Computed values

* monoclinic Ga₂O₃, Li incorporated on the Ga sublattice (LiGa), most favourable atomic arrangement for each defect charge: r²SCAN (remark: the supercell may bias an open shell's anisotropy; not checked against measurements) ∂E^f/∂ε_biax, (001) plane, tensile ε > 0, q = -1, EF = VBM -21 meV/%, strain coefficient of the formation energy for uniaxial stress along [100], tension positive, charge state q = -1, EF = VBM -18 meV/%
* MoSi₂ [#139], Si self-interstitial (Siᵢ): PBEsol + dilute-defect thermodynamics (remark: not checked against measurements; may not be converged with the cell's size) effective energy of formation of the defect at low temperature, stoichiometric crystal 5.29 eV
* interstitial oxygen in amorphous indium gallium zinc oxide (In:Ga:Zn = 3:1:1), at a site where it rests at charge 0 as a peroxide ion, with O bonded to Zn at 2.01 Å, Zn at 2.01 Å, Zn at 2.09 Å, and O bonded to Zn at 1.95 Å, In at 2.42 Å, Zn at 2.46 Å: r²SCAN (remark: a learned potential made the glass; not checked against measurements, and a related check on crystals missed; a single hole may be bound too weakly; one site in one model) (0/1−) level's depth below the conduction band minimum 0.60 eV, (1−/2−) level's depth below the conduction band minimum 0.76 eV, (0/1−) level relative to the valence band maximum 0.71 eV, (1−/2−) level relative to the valence band maximum 0.54 eV
* bare WC(0001), ending in W, reaction SiMe3(NMe2) → SiC4H12N* + CH3* (SiMe3(NMe2) = (dimethylamino)trimethylsilane), 0.88 nm² cell: optB88-vdW//r2SCAN+rVV10 (remark: r2SCAN+rVV10 missed its lab check on barriers) transition-state energy relative to the separated reactants -0.44 eV
* clean Mo(110), reaction MoO2Cl2 → MoOCl2* + O* at a full inhibitor layer of methanethiol (bound by MeSH → CH3S* + ½ H2; 7.8 per nm²), supercell area 1.54 nm², p_gas = 10 Pa: transition-state theory on optB88-vdW//r2SCAN+rVV10 (remark: not checked against measurements; from a constrained structure, not a true saddle; the top may be a constrained point on the way into the layer; with estimated vibrations) lg(k_rev/s⁻¹), T = 400 °C 5.9
* Si(111) whose top-layer Si atoms each carry one H, etch step (*Si)2SiF2 + F2(g) → (*Si)SiF3 + *SiF (F2 breaking the Si-Si back bond; once the site has reacted with 1 HF), 1.15 nm² surface cell: rev-vdW-DF2//r2SCAN+rVV10 (remark: not checked against measurements) energy of reaction at the most stable site found, referenced to the separated reactants -7.15 eV
* polar orthorhombic (Pca21) Hf0.5Zr0.5O2 with Mg on 3.12% of the cation sites and compensating vacancies on 1.56% of the O sites, clamped to the polar phase's (111) plane at +3% biaxial strain, in its own lowest orientation, one quasi-random Zr16Hf15MgO63 cell: DFT-LDA (remark: not checked against measurements) energy difference from the polar Pca2_1 film, E − E_film(Pca2_1) 0.0 meV per formula unit
* W [#229], N interstitial at the 1/2⟨111⟩ 71° mixed dislocation, slip vector 1/2⟨111⟩ on (110), line sense along ⟨111⟩, one defect per 8.2 Å of dislocation length: RPBE on PBEsol geometries (remark: the same calculation in r2SCAN missed its lab check) defect–dislocation interaction energy, with attraction counted as positive 2.02 eV
* surface reaction RhCl(CO)₂(ads) + Zn(ads) → Rh(CO)₂(ads) + ZnCl(ads) on Rh(111): harmonic transition-state theory on optB88-vdW//rev-vdW-DF2 (remark: the same calculation in rev-vdW-DF2 missed its lab check on barriers; close to its periodic image, so may depend on the cell's size; a lower path, on which other bonds change too, may exist) log10 of the forward reaction rate per site in s⁻¹ at unit coverages and 200 °C 9.1, log10 of the forward reaction rate per site in s⁻¹ at unit coverages and 300 °C 9.9, log10 of the forward reaction rate per site in s⁻¹ at unit coverages and 400 °C 10.4, 300 °C reverse rate constant per site at unit coverages, log10(k/s⁻¹) 9.7
* Cl adlayer on the Al-terminated Al₃Ti(110) surface, surface cell area 1.4 nm²: rev-vdW-DF2 (remark: not checked against measurements; the surface itself rearranges; at best metastable in rev-vdW-DF2; lies above a mixture of thinner and denser layers in rev-vdW-DF2) average formation energy per adsorbed species at 7.1 per square nanometre, relative to Cl₂ in the gas phase -2.22 eV
* bare, unpassivated NiSi(010) (space group No. 62, Pnma setting, b shortest), surface Ni atom (bonded to 5 Si, and to Ga of the adsorbate; 0.1 Å below the adsorbate-free surface's top heavy atom) beside reacted GaEt3 (split into C2H5Ga (on Ni) and 2 × C2H5 (on Si)), adsorbed at a surface density of 0.89 × 10¹⁴ per cm²: RPBE ΔSCF on r2SCAN+rVV10 geometries (remark: its lab check passed, but had no case like this; the thin slab distorts; the surface is metastable, as it has a lower form; its calibration, in a metal, may not carry over; other products may be lower) EB(Ni 2p3/2) (EF = 0, calibrated to one experimental line) 853.22 eV
* clean TiN(100), 1,3-dimethylimidazol-2-ylidene adsorbed, supercell area 1.16 nm², p_gas = 10 Pa: transition-state theory on rev-vdW-DF2//r2SCAN+rVV10 (remark: not checked against measurements) base-10 logarithm of the equilibrium fractional coverage of the intact adsorbate at 250 °C, without reactions -0.9
* amorphous InGaZnO4 (cooled at 3 K/ps), In atom (with a share of the trapped electrons; neighbours O at 2.09, 2.11, 2.14 and 2.33 Å; nearest metal Ga at 2.63 Å; 1.98 Å from the defect) at an O vacancy holding one H (charge -1; as H on metal; the missing O was bonded to 2 In, 1 Ga and 1 Zn; nearest metals Zn at 1.7 Å, Ga at 1.7 Å, In at 2.0 Å, In at 2.3 Å and Zn at 3.2 Å): LAK on r2SCAN geometries (remark: such values missed their lab check, which had only other elements; a learned potential made the glass; it may ionize in a larger cell; metals trap two of the electrons, and in HSE06 such forms are almost never as stable as charge +1) C_Q (e²qQ/h) of ¹¹⁵In 187 MHz, EFG asymmetry parameter η 0.61
* hcp Ru [#194], grain-boundary-free, perfectly rough surfaces (p = 0), orientationally averaged: RPBE + a Boltzmann size-effect model 295 K resistivity of a 5 nm-thick film 12.1 μΩ·cm, 295 K resistivity of a 10 nm-thick film 9.58 μΩ·cm, 295 K resistivity of a 20 nm-thick film 8.28 μΩ·cm, 295 K resistivity of a 50 nm-thick film 7.51 μΩ·cm
* *CH₂ → *CH + *H over Cu(111): r2SCAN+rVV10//rev-vdW-DF2 (remark: not checked against measurements) ΔE_rxn (species adsorbed separately) 0.36 eV
* reaction [CeF(H₂O)₇]²⁺ ⇌ [CeF(OH)(H₂O)₆]⁺ + H⁺ in aqueous solution: ωB97M-V/SMD//B3LYP-D4 with 12 explicit outer waters (remark: this method missed its lab check; the method's mean absolute error on like measurements is 1.6 log units; a structure keeps a stray imaginary mode) negative base-10 logarithm of the acid dissociation constant at 25 °C 8.3, standard reaction free energy ΔG° at 25 °C 47.3 kJ/mol
* cubic In₂O₃ (space group Ia-3) in which Ta replaces 3.12% of the In atoms (9.5×10²⁰ cm⁻³), neutral impurity under periodic boundary conditions, site surrounded by 6 O, site-symmetry group 2, cell held at the undoped r2SCAN lattice, without spin-orbit coupling: HSE06 on r2SCAN geometries (remark: not checked against measurements; another form is close in energy, and other methods may prefer it) Fermi level relative to the conduction band minimum in the rigid-band model of the undoped host with the same number of electrons 1.708 eV, electronic density of states at EF from the undoped band structure, rigidly filled with the same number of conduction electrons 2.3e+21 per eV per cm³
* LaRhGe2 [Cmcm], r2SCAN structure, axes c < a < b: HSE ballistic-limit conductance per cross-sectional area, current crossing the (111) plane 0.587 ×10¹⁵ S/m²
* Hf_Si in the surface plane of C54-TiSi₂(111) (Si termination), lattice constants ordered a < b < c, hafnium displaced from the site upon relaxation: rev-vdW-DF2 (remark: this method missed its lab check on pure metals; the clean surface is partly reconstructed) E_sub (Hf replacing Si, solid Hf and Si as references) 1.12 eV, ΔE_seg (this site minus the equivalent site at 4.4 Å depth) -0.07 eV
* Rh_3/α-MoO₃(010) (clean surface), no reaction with the surface: r2SCAN+rVV10 (remark: this method missed its lab check; may include a change of the surface itself; an atom lies within the surface) energy of the heaped or upright form less the flat-lying form 0.22 eV
* nitrided SiO2 on the polar faces of 4H-SiC, Si atom (bonded to 2 O at 1.61 to 1.82 Å and 2 N at 1.71 to 1.73 Å; 2.4 Å from the defect's centre; 1.6 Å into the amorphous SiO2 from the interface at the Si face (0001) of 4H-SiC) at an O vacancy (charge +2; 3.0 Å into the amorphous SiO2 from the interface at the Si face (0001) of 4H-SiC) in a stack: HSE (remark: one small model of the interface) IAO atomic charge of silicon in the electronic ground state 1.65 e
* RuAl [#221], surface step with line direction [001] on the (110) plane, single-height step on vicinal (320) with 10.5 Å wide terraces, no reconstruction, PBEsol lowest-energy edge at midpoint chemical potentials, minimum coordination number 8 at Al, 0.5 extra Al atoms per repeat unit with respect to the bulk and terraces: GGA-PBEsol (remark: such dipoles came out smaller than the few measured ones) step-induced dipole moment μ per edge repeat (μ > 0 lowers the work function) 0.218 D
* gas-phase dissociative ionization e⁻ + GaMe2F → GaMeF⁺ + CH3 + 2 e⁻: PBE0-D3(BJ)//ωB97X-D3(BJ) (remark: not checked against measurements) thermodynamic energy threshold E_thr at 0 K 10.41 eV
* the gas-phase dissociative electron attachment e⁻ + SiCpF3 → SiF3⁻ + Cp: PBE0-D3(BJ)//ωB97X-D3(BJ) (remark: not checked against measurements) thermodynamic energy threshold E_thr at 0 K 1.06 eV
* aqueous-phase scission of the germanium–oxygen bond in GeCl₂(OH)-OGeH₃ (a molecular model for GeO₂) by HF, plus 3 explicit H2O, etchant conc. 1 M, proceeding associatively: ωB97M-V/C-PCM//B3LYP-D4 (remark: this method missed its lab check; the vibrations don't confirm a saddle) Gibbs energy ΔG of the Ge–O bond-breaking transition state TS3 at 25 °C referenced to infinitely separated reactants 36.0 kJ/mol
* (2,4-dimethylpentadienyl)(ethylcyclopentadienyl)ruthenium adsorbed on amorphous Si2N2O with 1.7 NH2, 3.4 OH and 3.4 NH per nm², molecular adsorption, coverage 0.85 nm⁻²: ωB97M-V//r2SCAN+rVV10 (remark: not checked against measurements; one small patch, and a learned potential made the glass; the surface is metastable, as it has a lower form) adsorption energy (negative if bound) -1.07 eV
* amorphous In₂O₃, O atom (bonded to 4 In; 3.25 Å from the defect) at an O vacancy (charge 0; the missing O was bonded to 3 In; nearest metals In at 1.5 Å, In at 1.8 Å, In at 3.0 Å, In at 3.6 Å and In at 3.7 Å): LAK on r2SCAN geometries (remark: such values missed their lab check; a learned potential made the glass; the sign means little, as η is near 1) ¹⁷O quadrupolar coupling constant C_Q 2.26 MHz
* gaseous ReOF⁻, doublet, anion of: fluorooxorhenium: ωB97X-D3(BJ) charge on the Re atom from Hirshfeld population analysis (HPA) -0.25 e, charge on the O atom from Hirshfeld population analysis (HPA) -0.42 e, charge on the F atom from Hirshfeld population analysis (HPA) -0.32 e, Re Hirshfeld spin population 1.04, O Hirshfeld spin population -0.04, F Hirshfeld spin population 0.00
* amorphous In-Zn oxide (In:Zn = 1:1), O atom (bonded to 4 In at 2.15 to 2.27 Å), defect-free, quenched sample 1: LAK on r2SCAN geometries (remark: such values missed their lab check; a learned potential made the glass) ¹⁷O quadrupolar coupling constant C_Q -1.32 MHz
* GaN(0001) with 3/4 ML of F (1 ML = one per top-layer Ga atom), surface Ga atom (bonded to 3 N and F; 1.8 Å below the surface's top heavy atom; one of 6 alike): r2SCAN on r2SCAN+rVV10 geometries (remark: the slab has an unscreened polarization field) Bader charge on Ga in the ground state 1.75 e, Bader charge of Ga with the core hole (hole charge included) 2.07 e
* the gas-phase reaction MoF5(SMe) → MoF5 + SMe: ωB97M-V//PBE0-D3(BJ) (remark: not checked against measurements; unsure, as CCSD(T) disagrees) reaction enthalpy for bond cleavage at 298 K 106.1 kJ/mol, Gibbs free energy change of the reaction at 298 K and 1 bar 52 kJ/mol, Gibbs free energy change of the reaction at 500 K and 1 bar 14 kJ/mol, Gibbs free energy change of the reaction at 700 K and 1 bar -22 kJ/mol
* non-crystalline In–Ga–Zn oxide with [In]:[Ga]:[Zn] = 2:2:1, O atom (bonded to 2 In, 1 Ga and 1 Zn at 1.93 to 2.31 Å), no defects, quench #2: r²SCAN (remark: such values missed their lab check; a learned potential made the glass) ¹⁷O quadrupolar coupling constant C_Q -1.74 MHz, EFG asymmetry parameter η 0.86